Q: What does transition-state theory on HSE06-D3(BJ)//r2SCAN+rVV10 (no better than guessing on published processes) give for the initial uptake of (cyclopentadienyl)tris(dimethylamido)hafnium with no inhibitor on Mo native oxide (a-MoO₃ model, OH density 4.1 nm⁻²) versus a-SiO₂ (OH density 4.1 nm⁻²) (precursor pressure of 10 Pa) (remark: r2SCAN+rVV10 missed its lab check on sticking probabilities; first steps on ideal surfaces, not a film's selectivity; one patch of a glass that a learned potential made; the slab has a lower form; this approach missed its lab check on selectivity; uptake on oxidised Mo may be too high)?
A: The log₁₀(r(oxidised Mo)/r(SiO₂)), T = 150 °C is 0.0, the log₁₀(r(oxidised Mo)/r(SiO₂)), T = 250 °C is 0.0 and the log₁₀(r(oxidised Mo)/r(SiO₂)), T = 350 °C is 0.0.